According to BEEF-vdW on rescaled rev-vdW-DF2 geometries, niobium incorporated substitutionally at one lattice site 1.7 Å into ferromagnetic nickel from its (100) surface (remark: the same calculation in rev-vdW-DF2 missed its lab check on pure metals) has an incorporation energy of Nb in place of Ni with respect to crystalline Nb and ferromagnetic crystalline Ni of -0.90 eV and an E_seg (vs. equivalent site 5.2 Å deep, negative when this site is preferred) of -0.22 eV.

According to rev-vdW-DF2, Mo in place of one N atom in the top plane of the N-terminated ε-TaN(10-11) surface (Mo relaxes off the site) (remark: this method missed its lab check on pure metals) has a ΔE_sub for Mo replacing N, bulk Mo and gas-phase NH3 − 3/2 H2 references of 3.89 eV.

At the RPBE on r²SCAN geometries level, La on Nb's site in amorphous NbN (mean over sites) (remark: not checked against measurements; a learned potential made the glass) shows a substitutional formation energy referenced to bulk La and bulk Nb of 0.88 eV.

At the r²SCAN+rVV10 on rescaled rev-vdW-DF2 geometries level, Ni/Si-terminated NiSi(010) with one Si atom 3.3 Å below the surface replaced by Mg (axes chosen so that b < a < c) (remark: the same calculation in rev-vdW-DF2 missed its lab check on pure metals) shows an E_f(Mg_Si) with respect to solid Mg and Si of 0.64 eV and an E_seg (vs. equivalent site 5.0 Å deep, negative when this site is preferred) of -0.19 eV.

According to RPBE on r²SCAN geometries, an Pd atom occupying an Cu site in amorphous Cu50Ta50 (mean of the per-site values) (remark: not checked against measurements; a learned potential made the glass; only 2 sites gave a value) has a substitutional formation energy referenced to bulk Pd and bulk Cu of -0.60 eV.

At the DFT-r2SCAN level, an Pt atom occupying an Ta site in amorphous Ir45Ta55 (mean of the per-site values) (remark: not checked against measurements; a learned potential made the glass; only 2 sites gave a value) shows a substitutional formation energy referenced to bulk Pt and bulk Ta of -0.46 eV.

According to rev-vdW-DF2, a single Ni_N substitutional defect in the first atomic layer of TiN(100) (off-site relaxation of Ni) (remark: this method missed its lab check on pure metals) has a substitution energy (Ni taken from ferromagnetic solid Ni, N returned to gaseous NH3 minus 3/2 H2) of 2.68 eV and an E_seg (vs. equivalent site 4.3 Å deep, negative when this site is preferred) of -1.88 eV.

At the RPBE on rescaled rev-vdW-DF2 geometries level, Co/Si-terminated CoSi2(110) with one Si atom 3.8 Å below the surface replaced by Sc (remark: the same calculation in rev-vdW-DF2 missed its lab check on pure metals) shows an E_f(Sc_Si) with respect to solid Sc and Si of 0.31 eV.

According to r²SCAN+rVV10 on rescaled rev-vdW-DF2 geometries, substitutional Zr at the Si site 5.1 Å below the Si/Ti-terminated Ti5Si3(0001) surface (remark: the same calculation in rev-vdW-DF2 missed its lab check on pure metals; the slab may have a lower magnetic state) has an E_f(Zr_Si) with respect to solid Zr and Si of 4.18 eV.

According to RPBE on rescaled rev-vdW-DF2 geometries, the H_Ir defect 0.8 Å beneath the Si-terminated (011) surface of IrSi (b < a < c setting, H off-centre in the vacancy, vacancy formation included) (remark: the same calculation in rev-vdW-DF2 missed its lab check on pure metals; metastable, as the impurity lies lower away from the site) has a substitution energy E_sub, H on Ir site, μ_H = ½ μ(H2, gas), μ_Ir = μ(bulk Ir) of 1.33 eV and an E_seg (vs. equivalent site 3.5 Å deep, negative when this site is preferred) of -0.29 eV.

According to PBEsol on r²SCAN geometries, an Be atom occupying an Ir site in amorphous Ir45Ta55 (mean of the per-site values) (remark: not checked against measurements; a learned potential made the glass; only 2 sites gave a value) has a substitutional formation energy referenced to bulk Be and bulk Ir of 0.71 eV.

According to BEEF-vdW on rescaled rev-vdW-DF2 geometries, substitutional W at the Si site 5.0 Å below the Si/Ti-terminated TiSi(210) surface (lattice constants b < c < a) (remark: the same calculation in rev-vdW-DF2 missed its lab check on pure metals) has an E_f(W_Si) with respect to solid W and Si of 3.25 eV.

According to rev-vdW-DF2, the Sc_Mo defect 4.1 Å beneath the Si-terminated (110) surface of Mo3Si (remark: this method missed its lab check on pure metals) has an E_f(Sc_Mo) with respect to solid Sc and Mo of -0.11 eV.

According to RPBE on r²SCAN geometries, Ga on Ru's site in amorphous Ru46W28N26 (mean over sites) (remark: not checked against measurements; a learned potential made the glass; only 2 sites gave a value) has a substitutional formation energy referenced to bulk Ga and bulk Ru of -0.28 eV.

According to RPBE on rescaled rev-vdW-DF2 geometries, substitutional Ta replacing one Si atom at a depth of 5.1 Å beneath the Si-terminated C49-TiSi2(021) surface (b the longest axis and a the shortest) (remark: the same calculation in rev-vdW-DF2 missed its lab check on pure metals; the real surface would probably be partly covered by its own adatoms) has an E_f(Ta_Si) with respect to solid Ta and Si of 2.15 eV.

According to BEEF-vdW on rescaled rev-vdW-DF2 geometries, a single Ir_Si defect 4.4 Å beneath the Si-terminated t-MoSi2(112) surface (remark: the same calculation in rev-vdW-DF2 missed its lab check on pure metals) has an E_f(Ir_Si) with respect to solid Ir and Si of 2.64 eV.

According to BEEF-vdW on rescaled rev-vdW-DF2 geometries, Pd in place of one Ni atom 3.8 Å below the Ni-terminated δ-Ni2Si(100) surface (axes b < a < c) (remark: the same calculation in rev-vdW-DF2 missed its lab check on pure metals; the clean slab may be magnetic) has an incorporation energy of Pd in place of Ni with respect to crystalline Pd and ferromagnetic crystalline Ni of 0.31 eV.

At the DFT-r2SCAN level, an P atom occupying an Ta site in amorphous Ta50N32O18 (mean of the per-site values) (remark: not checked against measurements; a learned potential made the glass) shows a substitutional formation energy referenced to bulk P and bulk Ta of 1.02 eV.

At the RPBE on rescaled rev-vdW-DF2 geometries level, Ir in place of one Ru atom 2.3 Å below the stepped Ru(10-15) surface (remark: the same calculation in rev-vdW-DF2 missed its lab check on pure metals) shows an E_f(Ir_Ru) with respect to solid Ir and Ru of -0.10 eV and an E_seg (vs. equivalent site 3.9 Å deep, negative when this site is preferred) of 0.10 eV.

According to rev-vdW-DF2, a substitutional Zn impurity at a lattice site 5.4 Å beneath the (100) surface of Cu (remark: this method missed its lab check on pure metals) has an E_f(Zn_Cu) with respect to solid Zn and Cu of -0.24 eV.

According to RPBE on rescaled rev-vdW-DF2 geometries, Sc in place of one Co atom 1.9 Å below the ferromagnetic Co(0001) surface (remark: the same calculation in rev-vdW-DF2 missed its lab check on pure metals) has an incorporation energy of Sc in place of Co with respect to crystalline Sc and ferromagnetic crystalline Co of 0.19 eV and an E_seg (vs. equivalent site 4.0 Å deep, negative when this site is preferred) of -0.05 eV.

According to RPBE on rescaled rev-vdW-DF2 geometries, Nb in place of one Al atom 5.7 Å below the Al-terminated NiAl(100) surface (remark: the same calculation in rev-vdW-DF2 missed its lab check on pure metals; the clean slab may be magnetic) has an E_f(Nb_Al) with respect to solid Nb and Al of 1.57 eV.

According to PBEsol on r²SCAN geometries, an Sb atom occupying an W site in amorphous Ni55W45 (mean of the per-site values) (remark: not checked against measurements; a learned potential made the glass; only 1 site gave a value) has a substitutional formation energy referenced to bulk Sb and bulk W of 0.53 eV.

According to rev-vdW-DF2, Zr in place of one Rh atom in the top plane of the Rh(100) surface (remark: this method missed its lab check on pure metals) has an E_f(Zr_Rh) with respect to solid Zr and Rh of -2.62 eV and an E_seg (vs. equivalent site 3.7 Å deep, negative when this site is preferred) of -0.62 eV.

At the RPBE on r²SCAN geometries level, an Nb atom occupying an Ti site in amorphous TiSi (mean of the per-site values) (remark: not checked against measurements; a learned potential made the glass) shows a substitutional formation energy referenced to bulk Nb and bulk Ti of 0.27 eV.

At the DFT-r2SCAN level, an Na atom occupying an Ru site in amorphous Ru50Ti50 (mean of the per-site values) (remark: not checked against measurements; a learned potential made the glass) shows a substitutional formation energy referenced to bulk Na and bulk Ru of 2.74 eV.

According to RPBE on rescaled rev-vdW-DF2 geometries, the Sb_Si defect 5.4 Å beneath the Sc-terminated (010) surface of ScSi (c < a < b setting) (remark: the same calculation in rev-vdW-DF2 missed its lab check on pure metals; run without spin, though it may be magnetic) has a ΔE_sub (Sb from SbH3(g) − 3/2 H2(g), Si to Si(s)) of -0.17 eV.

At the RPBE on r²SCAN geometries level, an Ta atom occupying an Ru site in amorphous Ru72B28 (mean of the per-site values) (remark: not checked against measurements; a learned potential made the glass) shows a substitutional formation energy referenced to bulk Ta and bulk Ru of -1.03 eV.

According to RPBE on r²SCAN geometries, an Au atom occupying an Ni site in amorphous Ni50Ta50 (mean of the per-site values) (remark: not checked against measurements; a learned potential made the glass; only 2 sites gave a value) has a substitutional formation energy referenced to bulk Au and bulk Ni of 0.79 eV.

According to RPBE on rescaled rev-vdW-DF2 geometries, Sc in place of one Al atom 4.3 Å below the Al/Rh-terminated RhAl(110) surface (remark: the same calculation in rev-vdW-DF2 missed its lab check on pure metals) has an E_f(Sc_Al) with respect to solid Sc and Al of 0.23 eV.

At the RPBE on r²SCAN geometries level, an K atom occupying an W site in amorphous W50Si20N30 (mean of the per-site values) (remark: not checked against measurements; a learned potential made the glass; the glass settled further at some sites) shows a substitutional formation energy referenced to bulk K and bulk W of 3.50 eV.

According to rev-vdW-DF2, substitutional Zn at the Al site 4.2 Å below the Al/Ru-terminated RuAl(110) surface (remark: this method missed its lab check on pure metals) has an E_f(Zn_Al) with respect to solid Zn and Al of 1.63 eV.